compound	symmetry	theory	enthalpy of formation [eV/atom]	observed
Sr6Ga2As2Se5	R-3m	r2SCAN+rVV10	-1.82	-
Cs6Ta3Ni3Zn4As10	P-4m2	DFT-r2SCAN	-0.53	-
BeCl2	R3m	r2SCAN+rVV10	-1.46	BeCl2 (phase not stated): formation enthalpy -511.7 kJ/mol (298 K)
TaN	P-6	DFT-r2SCAN	-1.33	TaN (phase not stated): formation enthalpy -58.2 kcal/mol (298 K)